Formula	Space group	Case	Functional	Remark	Result
Fe2Ni7	P-31m	-	r2SCAN	-	net magnetic moment 1.19 μB/atom
monoclinic Li1 O3 Pb1 Rb1	P21/m	-	r2SCAN+rVV10	-	calculated band gap 1.73 eV
hexagonal As2 B1 Ti6	P-62m	-	r2SCAN	-	formation energy -0.88 eV/atom
triclinic (NH4)2Ni(H2P2O7)2·2H2O	P-1	-	r2SCAN+U+rVV10	the magnetic order is undecided	largest atomic moment 1.74 μB; magnetisation 0.066 T; lead of parallel spins over the best other order 0.0 meV per magnetic atom
orthorhombic Be2 H6 Mg1	Ibam	-	HSE06	-	bulk modulus in HSE06 19 GPa; shear modulus in HSE06 11 GPa; Young's modulus in HSE06 28 GPa
monoclinic In2 K2 O6 Pb1	C2/m	-	r2SCAN	-	density 5.74 g/cm³; energy above competing phases -11 meV/atom; cohesive energy 4.02 eV/atom
hexagonal In3 Nd10 Te3	P-62m	(10-11)-oriented surface	r2SCAN	-	work function 2.96 eV
cubic Bi1 Cu3 Ni4 O12	Im-3	-	r2SCAN	-	calculated band gap 0.00 eV
Si2BP	I-42d	(111) surface	r2SCAN+rVV10	may be polar	surface energy 2.03 J/m2
monoclinic Ag1 Ga1 Mg1 Se3	Cm	-	HSE06	-	calculated band gap 1.30 eV
cubic potassium dodecahydro-closo-dodecaborate	Fm-3	-	r2SCAN	-	bulk modulus 13 GPa
tetragonal Ca1 Cu1 F4	I4/mcm	-	r2SCAN+U	-	density 4.00 g/cm³; energy above competing phases -13 meV/atom
Sc2Rh3Au3	Pmmm	(102) surface	r2SCAN	-	surface energy 1.84 J/m2
MAX-phase Ti2GaN	-	(20-21)-oriented surface	r2SCAN	-	surface energy 1.90 J/m2
BaInAs	Pnma	-	r2SCAN+rVV10	-	volume 31.6 Å³/atom
orthorhombic perovskite bismuth indate	Pna21	-	AMSET (on r2SCAN's bands)	-	mobility of electrons in the cell 6.7 cm²/(V s); mobility of holes in the cell 2.4 cm²/(V s)